DFT results

1. Na6BiP (P-3m1), superlattice with a 2 + 2 repeat: PBEsol ρ 2.929 g/cm3, avg. NN distance rNN 2.969 Å, a-axis length 5.187 Å, c lattice constant 18.39 Å, mean separation ⟨d⟩ between bismuth and its 11 closest neighbors 3.262 Å, mean separation ⟨d⟩ between phosphorus and its 11 closest neighbors 3.162 Å
2. ZnCCo3 (Pm-3m): PBE ρ 8.113 g/cm3, avg. NN distance rNN 2.021 Å, a-axis length 3.733 Å, mean separation ⟨d⟩ between cobalt and its 2 closest neighbors 1.867 Å
3. SnPtSe2S2 (P21/m), superlattice with a 2 + 2 repeat: rev-vdW-DF2 ρ 6.596 g/cm3, avg. NN distance rNN 2.489 Å, a-axis length 6.429 Å, lattice constant b 3.722 Å, c lattice constant 11.28 Å, conventional-cell β 91.35 °
4. TaMoSe2S2 (P-6m2), superlattice with a 2 + 2 repeat: rev-vdW-DF2 ρ 6.926 g/cm3, avg. NN distance rNN 2.508 Å, a-axis length 3.307 Å, c lattice constant 12.63 Å, mean separation ⟨d⟩ between selenium and its 3 closest neighbors 2.571 Å, mean separation ⟨d⟩ between sulfur and its 3 closest neighbors 2.445 Å